Calculated properties

Q: What does PBEsol ΔSCF on r²SCAN+rVV10 geometries give for a surface Pd atom (bonded to H and 9 Pd, and to Si of the adsorbate; 0.1 Å above the adsorbate-free surface's top heavy atom) beside reacted SiH2I2 (split into SiH (on Pd), H (on Pd) and 2 × I (on Pd)) on bare Pd(111) (coverage 0.95 per nm²) (remark: its lab check passed, but had no case like this; other products may be lower)?
A: The binding energy of the Pd 3d5/2 photoemission line (zero at the Fermi level, calibrated using one measured line) is 335.92 eV and the Pd 3d5/2 core-level shift with respect to the substrate line is 0.83 eV.